Calculated properties

When LiAu2 [P-3m1] (+3.6% biaxial strain in the (0001) plane) is calculated with rSCAN, the density of states within about 0.2 eV of the Fermi level is 0.238 states/eV per atom and the mean Fermi velocity is 12.29 10⁵ m/s.
We ran TPSS on Sr2ZrRuO6 [I4/m, No. 87] (+3.6% biaxial strain in the (001) plane) and found that its density of states within about 0.2 eV of the Fermi level is 0.258 states/eV per atom, its spin polarisation near the Fermi level is -99.60 % and its largest spin moment on one atom is 1.417 μB.
When GeO2 [Fm-3m, No. 225] is calculated with r2SCAN+D3(BJ), the density of states within about 0.2 eV of the Fermi level is 0.026 states/eV per atom.
We ran GGA-PBEsol on a sheet of WVTe4 (on the lattice of WMoTe4) and found that its density of states within about 0.2 eV of the Fermi level is 0.636 states/eV per atom.
We ran vdW-DF-cx on PbHgTe2 [R-3m, No. 166] and found that its density of states within about 0.2 eV of the Fermi level is 0.303 states/eV per atom, its mean Fermi velocity is 6.052 10⁵ m/s, its shear modulus (Hill average) is 14.78 GPa, its Young's modulus (Hill average) is 40.35 GPa, its elastic constant C11 is 68.64 GPa and its elastic constant C12 is 40.38 GPa.
We ran GGA-PBEsol on Sn2GeSi [R3m, No. 160] (-3% uniaxial strain along [0001]) and found that its density of states within about 0.2 eV of the Fermi level is 0.184 states/eV per atom, its energy relative to the unstrained cell is 6.834 meV/atom and its uniaxial stress, positive in tension is -2.480 GPa.
We ran LDA on Ni2Cu3Al3 [P-6m2] and found that its density of states within about 0.2 eV of the Fermi level is 0.485 states/eV per atom.
When Fe3Co [Cmmm, No. 65] (-1.5% uniaxial strain along [010]) is calculated with LDA, the density of states within about 0.2 eV of the Fermi level is 0.881 states/eV per atom, the mean Fermi velocity is 3.151 10⁵ m/s, the spin polarisation near the Fermi level is -16.05 % and the largest spin moment on one atom is 2.471 μB.
When Cu2Au [P63/mmc] (at 6 GPa) is calculated with GGA-PBEsol, the density of states within about 0.2 eV of the Fermi level is 0.271 states/eV per atom.
When V4Fe4CO [Pmmm, No. 47] (on the lattice of Mn4Fe4CO) is calculated with GGA-PBEsol, the density of states within about 0.2 eV of the Fermi level is 1.143 states/eV per atom, the spin polarisation near the Fermi level is -29.26 % and the largest spin moment on one atom is 1.853 μB.
We ran RPBE on BaSrGa8 [C2/m, No. 12] (+2% uniaxial strain along [100]) and found that its density of states within about 0.2 eV of the Fermi level is 0.263 states/eV per atom, its energy relative to the unstrained cell is 1.395 meV/atom and its uniaxial stress, positive in tension is 1.061 GPa.
When CoPd3Ni2Si3 [I-4m2, No. 119] is calculated with GGA-PBEsol, the density of states within about 0.2 eV of the Fermi level is 0.661 states/eV per atom.